With PBEsol+DMFT, we obtain for the neutral point defect v_In in Cu2InAlO4 [C2/m] (supercell size: 32 atoms) a largest lasting moment of a d shell in the paramagnet of 0.007 μB and a largest instantaneous moment of a d shell of 0.325 μB.

Calculations on the neutral point defect Cl_i in Li2AgMnCl6 [P1] (supercell size: 30 atoms) with PBEsol+DMFT yield a largest lasting moment of a d shell in the paramagnet of 4.132 μB and a largest instantaneous moment of a d shell of 4.219 μB.

With PBEsol+DMFT, we obtain for MoVSn2S8 [P3m1] a largest lasting moment of a d shell in the paramagnet of 0.743 μB and a largest instantaneous moment of a d shell of 1.906 μB.

With PBEsol+DMFT, we obtain for InNiBi [F-43m] a largest lasting moment of a d shell in the paramagnet of 0.050 μB, a largest instantaneous moment of a d shell of 0.950 μB and a mass enhancement of the quasiparticles of 1.185.

Calculations on the neutral point defect Al_Ru in RuPt4Cu2Al [P4/mmm] (supercell size: 32 atoms) with PBEsol+DMFT yield a largest lasting moment of a d shell in the paramagnet of 0.847 μB and a largest instantaneous moment of a d shell of 1.724 μB.

With PBEsol+DMFT, we obtain for the point defect Er_Nb in NbO [Pm-3m] (site fraction 1/12) a largest lasting moment of a d shell in the paramagnet of 0.092 μB and a largest instantaneous moment of a d shell of 1.579 μB.

With PBEsol+DMFT, we obtain for the neutral point defect Ge_i in Ca2FeIr4Ge3 [P-4m2] (supercell size: 30 atoms) (remark: not the ground state) a largest lasting moment of a d shell in the paramagnet of 2.430 μB and a largest instantaneous moment of a d shell of 2.686 μB.

With PBEsol+DMFT, we obtain for the point defect Gd_La (18-fold site) in LaCo4B [P6/mmm] (site fraction 1/6) a largest lasting moment of a d shell in the paramagnet of 1.098 μB and a largest instantaneous moment of a d shell of 1.682 μB.

Calculations on the neutral point defect H_i in CuCrO2 [C2/m] (supercell size: 32 atoms) with PBEsol+DMFT yield a largest lasting moment of a d shell in the paramagnet of 2.893 μB and a largest instantaneous moment of a d shell of 3.042 μB.

Calculations on Zr3FeN [Cmcm] with PBEsol+DMFT yield a largest lasting moment of a d shell in the paramagnet of 0.372 μB, a largest instantaneous moment of a d shell of 1.835 μB and a mass enhancement of the quasiparticles of 1.224.

With PBEsol+DMFT, we obtain for CoPt3Cu5 [Fmm2] a largest lasting moment of a d shell in the paramagnet of 1.705 μB and a largest instantaneous moment of a d shell of 1.905 μB.

Calculations on the (110) surface plane of VCrMnGe [F-43m] (6.1 Å thick) with PBEsol+DMFT yield a largest lasting moment of a d shell in the paramagnet of 2.772 μB and a largest instantaneous moment of a d shell of 3.250 μB.

With PBEsol+DMFT, we obtain for the neutral point defect v_Fe in Fe2GaAl [Fm-3m] (supercell size: 32 atoms) (remark: doubtful: the cell, or its vacuum, may be too small for this result) a largest lasting moment of a d shell in the paramagnet of 1.460 μB and a largest instantaneous moment of a d shell of 2.067 μB.

With PBEsol+DMFT, we obtain for TiAu9 [C2/m] a largest lasting moment of a d shell in the paramagnet of 0.304 μB and a largest instantaneous moment of a d shell of 1.684 μB.

Calculations on MoVS2Se2 [P-6m2] with PBEsol+DMFT yield a largest lasting moment of a d shell in the paramagnet of 0.539 μB and a largest instantaneous moment of a d shell of 1.829 μB.

With PBEsol+DMFT, we obtain for MnPt2Cu6 [C2/m] (remark: not the ground state) a largest lasting moment of a d shell in the paramagnet of 3.630 μB and a largest instantaneous moment of a d shell of 3.768 μB.

Calculations on a neutral Ru vacancy in Ca2RuAgO6 [R3] (40-atom cell) with PBEsol+DMFT yield a largest lasting moment of a d shell in the paramagnet of 0.544 μB and a largest instantaneous moment of a d shell of 1.750 μB.

With PBEsol+DMFT, we obtain for the (10-10) surface of Nb2FeGa3 [P63/mmc] (13.1 Å film) a largest lasting moment of a d shell in the paramagnet of 0.969 μB, a largest instantaneous moment of a d shell of 1.966 μB and a mass enhancement of the quasiparticles of 1.561.

With PBEsol+DMFT, we obtain for the point defect Al_Sn in TiSnS4 [Pnc2] (site fraction 1/4) a largest lasting moment of a d shell in the paramagnet of 0.000 μB and a largest instantaneous moment of a d shell of 1.451 μB.

With PBEsol+DMFT, we obtain for the point defect Cl_F in HfVF6 [Fm-3m] (4.17% Cl doping) a largest lasting moment of a d shell in the paramagnet of 2.963 μB and a largest instantaneous moment of a d shell of 2.994 μB.

Calculations on the (010) surface plane of Ta10Nb3 [P-1] (10.8 Å thick) with PBEsol+DMFT yield a largest lasting moment of a d shell in the paramagnet of 0.146 μB, a largest instantaneous moment of a d shell of 1.766 μB and a mass enhancement of the quasiparticles of 1.025.

With PBEsol+DMFT, we obtain for the neutral point defect v_Co (next to 9 Co and 3 Ni) in Co4Ni3 [P6_3/m] (supercell size: 28 atoms) a largest lasting moment of a d shell in the paramagnet of 1.023 μB and a largest instantaneous moment of a d shell of 1.688 μB.

With PBEsol+DMFT, we obtain for the (110) surface of Co4Pt5Ni [P4/mmm] (3.8 Å film) a largest lasting moment of a d shell in the paramagnet of 1.896 μB and a largest instantaneous moment of a d shell of 2.024 μB.

With PBEsol+DMFT, we obtain for Cu2NiGeS4 [Fmm2] a largest lasting moment of a d shell in the paramagnet of 0.522 μB, a largest instantaneous moment of a d shell of 1.078 μB and a mass enhancement of the quasiparticles of 1.656.